Computed values

According to r²SCAN's bands fitted to HSE06's (with spin-orbit coupling), rhombohedral LiZr2Ir2CuSn2 in R3m (temperature: 600, bands: hse06, carriers: holes, doping: 19) has an E_g of the adopted band structure in HSE06 with spin-orbit interaction of 1.02 eV.
At the r²SCAN's bands fitted to HSE06's (with spin-orbit coupling) level, trigonal Pb4AsP3 in P-3 (temperature: 600, bands: hse06, carriers: holes, doping: 19) shows an E_g of the adopted band structure in HSE06 with spin-orbit interaction of 0.84 eV.
According to r²SCAN's bands fitted to HSE06's (with spin-orbit coupling), cubic AcAs in Fm-3m (temperature: 300, bands: hse06, carriers: holes, doping: 19) has an E_g of the adopted band structure in HSE06 with spin-orbit interaction of 0.26 eV.
At the r²SCAN's bands fitted to HSE06's (with spin-orbit coupling) level, orthorhombic Sn3SeS2 in Pnma (temperature: 900, bands: hse06, carriers: electrons, doping: 19) shows an E_g of the adopted band structure in HSE06 with spin-orbit interaction of 1.00 eV.